hydroxylated (-111) surface of monoclinic HfO2 with 2.3 terminal and 2.3 bridging OH groups per nm², surface Hf atom (bonded to 7 O; 1.8 Å below the adsorbate-free surface's top heavy atom) beside reacted BuPO3H2 (split into C4H10O3P (on Hf) and H (on O)), coverage 0.76 per nm² by HSE06 ΔSCF on r2SCAN+rVV10 geometries (remark: its lab check passed, but had no case like this; its calibration, in a metal, may not carry over; other products may be lower; less sure for a transition metal in a compound) => core-level Hf 4f7/2 binding energy (from the vacuum level of the adsorbate-free surface, calibrated to one measured line) 21.46 eV